DFT results

Q: What does rev-vdW-DF2 give for solid Fe(C7H9O2)3 (C7H9O2 has SMILES CC(=O)C1=C([O-])CCC1) (molecular crystal, space group P21/c, 4 formula units per primitive cell, hypothetical packing copied from the Al analogue)?
A: The average iron–oxygen bond length is 2.028 Å, the nearest C–H distance between neighboring molecules is 2.51 Å, the nearest O–H distance between neighboring molecules is 2.26 Å, the minimum intermolecular H–H distance is 2.18 Å and the nearest Fe–C distance between neighboring molecules is 4.36 Å.